First-principles data

When the surface reaction HN(CH₃)₂_ads → N(CH₃)₂_ads + H_ads on NiAl(110), Al/Ni termination is calculated with harmonic transition-state theory on optB88-vdW//rev-vdW-DF2 (remark: the same calculation in rev-vdW-DF2 missed its lab check on barriers), the log10 of the forward rate constant in s⁻¹ at 200 °C is 4.1, the log10 of the forward rate constant in s⁻¹ at 300 °C is 5.7, the log10 of the forward rate constant in s⁻¹ at 400 °C is 6.8, the base-10 logarithm of the per-site reverse rate constant in s⁻¹ at 300 °C and unit coverages is 7.7 and the log₁₀ of the surface reaction probability per collision from the gas phase at 300 °C is -1.8. When gaseous CH3CO (name: acetyl radical) is calculated with ωB97M-V//ωB97X-D3(BJ), the adiabatic IP is 6.91 eV and the adiabatic EA is 0.39 eV.